{"formula": "trigonal AlGeO3", "sg": "P-31m", "case": "P = 10 GPa", "xc": "DFT-r2SCAN", "remark": "without LO-TO splitting", "top zone-centre optical mode [cm-1]": 868}
{"formula": "cubic TiRuAl2", "sg": "F-43m", "xc": "DFT (LDA)", "remark": "doubtful: it includes the strain energy of another functional's geometry", "E_form [eV atom⁻¹]": -0.6}
{"formula": "rock-salt PbSe", "sg": "Fm-3m", "case": "+3.6% shear strain between [001] and [110]", "xc": "PET-OMat-S (machine-learned potential)", "E_strain [meV/atom]": 1.563, "tangential stress [GPa]": 0.469}
{"formula": "trigonal YSc2Al3N6", "sg": "P3m1", "xc": "DFT-r2SCAN", "bulk modulus B_0 [GPa]": 223}
{"formula": "orthorhombic Ta3Mo", "sg": "Cmmm", "xc": "r2SCAN+D3(BJ)-ATM", "DOS near E_F (about ±0.2 eV) [states/eV per atom]": 0.979}
{"formula": "IrPtSn4", "sg": "P4/mmm", "case": "-0.8% biaxial strain in the (001) plane", "xc": "PET-OMat-S (machine-learned potential)", "frequency of the lowest Γ-point optical mode (negative values denote imaginary frequencies) [cm-1]": 73.84}
{"formula": "tetragonal TaNi4Al5", "sg": "P4/mmm", "xc": "DFT-PBEsol", "bulk modulus B_0 [GPa]": 172}
{"formula": "Ti2RhSi2", "sg": "P4/mbm", "xc": "DFT-PBEsol", "single-crystal elastic constant C33 [GPa]": 263.9, "single-crystal elastic constant C44 [GPa]": 130.6, "ν_H": 0.233, "longitudinal sound velocity v_l (polycrystalline) [km s⁻¹]": 7.604, "transverse wave speed c_T in a polycrystalline solid [km s⁻¹]": 4.486, "elastic-constant Debye temperature T_D [K]": 609.5}